DFT results

Calculations on an H atom (neighbours Ga at 1.54 Å (which has 3 O); nearest O at 2.80 and 2.81 Å) at interstitial H (charge -1; as H on metal; nearest metals Ga at 1.5 Å, Ga at 3.6 Å, Ga at 3.6 Å and Zn at 3.9 Å) in low-density amorphous InGaZnO4 (4.75 g/cm³) with LAK on r2SCAN geometries (remark: such values missed their lab check, which had only other elements; a learned potential made the glass; usually not the lowest form at this charge) yield a ²H quadrupole coupling constant C_Q of 0.082 MHz and a quadrupolar asymmetry of 0.02.
Calculations on an H atom (neighbours Ga at 1.57 Å (which has 3 O), In at 2.44 Å (5 O); nearest O at 2.53 and 2.70 Å) at interstitial H (charge -1; as H on metal; nearest metals Ga at 1.6 Å, In at 2.4 Å, Zn at 2.9 Å, Ga at 2.9 Å and Ga at 3.0 Å) in a-InGaZnO (In:Ga:Zn = 1:3:6) with LAK on r2SCAN geometries (remark: such values missed their lab check, which had only other elements; a learned potential made the glass; usually not the lowest form at this charge) yield a ²H quadrupole coupling constant C_Q of 0.080 MHz and a quadrupolar asymmetry of 0.05.